Calculated properties

Calculations on Ba4BiGaSb2O12 (space group P4/m) with DD-r²SCANH with spin-orbit coupling yield a calculated band gap of 2.5 eV.
Calculations on anatase HfO2 (space group I41/amd) with PBE0 yield a calculated band gap of 6.9 eV. Measurements on HfO2 (phase not stated) find a band gap of 6.07 eV.
With DD-RSH-CAM, we obtain for tetragonal Be2NiO3 (space group P4_2/mmc) a calculated band gap of 7.3 eV.
With HSE, we obtain for triclinic AgMoOF5 (space group P-1) a calculated band gap of 2.8 eV.
With r²SCANh, we obtain for K3NaLuTaO6 (space group C2) a calculated band gap of 5.5 eV.
With HSE, we obtain for orthorhombic CuAuWTe4 (space group Ama2) a calculated band gap of 1.0 eV.
Calculations on monoclinic WSb2O8 (space group Pc) with r²SCAN+rVV10 yield a calculated band gap of 1.9 eV.
Calculations on trigonal LiLuAl4C4 (space group P-3m1) with HSE yield a calculated band gap of 0.9 eV.
With HSE, we obtain for monoclinic GdTaO3 (space group P2_1) a calculated band gap of 2.4 eV.
Calculations on tetragonal Cu4Si5S8 (space group I-4m2) with HSE yield a calculated band gap of 2.2 eV.
Calculations on orthorhombic Mg8Ru5Os3B32 (space group Pmm2) with r²SCAN+rVV10 yield a calculated band gap of 0.0 eV.
With DD-r²SCANH, we obtain for trigonal Sc2O2S (space group P-3m1) a calculated band gap of 3.6 eV.